compound	space group	method	λ at the reflectance dip [nm]	reflectance at the dip minimum [%]
LaNPRh	P4/nmm, #129	r²SCAN	570	27